Simulation summary

## orthorhombic La2Pt2SiGe3 [Amm2], +3% uniaxial deformation along [001]
OFR2 results
calculated band gap: 0.00 eV